Simulation summary

At the LDA level, the (010) surface of Tl5Cl3Br2 (C2/m) (8.8 Å film) shows an ionization energy of 5.66 eV.
According to r2SCAN, MgInVCl6(11-20) surface (P312, no. 149) (film 9.5 angstroms in thickness) has an ionization energy of 6.31 eV.
At the r2SCAN+D3(BJ) level, a nanosheet of Ga2TeS (C2/m, no. 12) (number of layers: 2) shows an ionization energy of 5.42 eV.
At the HSE06 level, CaBiO2I(100) surface (I4mm, no. 107) (film 9.9 angstroms in thickness) shows an ionization energy of 4.64 eV.